First-principles data

| formula | symmetry | case | method | WF [eV] |
|---|---|---|---|---|
| C1 N2 O1 Sc4 (001) surface | I4/mmm | Sc$_2$CO termination above Sc$_2$N$_2$ | r2SCAN | 3.4 |
| monoclinic BaIrO$_3$ (20$\bar{1}$) surface | C2/m | Ba (out of BaO) termination above O, 2 O, BaO$_2$ (out of BaO$_3$) and Ir | r2SCAN | 2.9 |
| Mn1 Ni5 (010) surface | Cmmm | 2 Ni termination above MnNi | r2SCAN | 4.6 |
| Ge1 V1 Zr1 (103) surface | I4/mmm | half a plane of V termination above Ge | r2SCAN | 4.1 |
| Ti4SnS8 | R-3m | (0001) surface, ending in half a plane of Sn over 4 S | r2SCAN | 4.3 |
| Ge2 Ir1 Sc3 Zn3 (0001) surface | P$\bar{6}$2m | Zn$_3$Ge$_2$ termination above Sc$_3$Ir | r2SCAN | 4.7 |
| BaLaZn2Ge2 | P-3m1 | (0001) surface, ending in half a plane of Ba over ZnGe | r2SCAN | 2.0 |
| ordered Zr$_{1.5}$Ti$_{0.5}$Bi (101) surface | Immm | half a plane of Zr termination above Bi | r2SCAN | 3.6 |
| Ba1 Cd1 Sb2 (101) surface | I4/mmm | Sb termination above Sb and Cd | r²SCAN+rVV10 | 4.4 |
| Fe5B2P | I4/mcm | (001) surface, ending in 2 Fe over FeB2 | r2SCAN | 4.2 |
| B2 HfRu | Pm-3m | (100) surface, ending in half a plane of Ru over Hf | r2SCAN | 3.2 |
| Ni5 Sc1 (10$\bar{1}$0) surface | P6/mmm | Ni termination above 2 Ni | r2SCAN | 4.9 |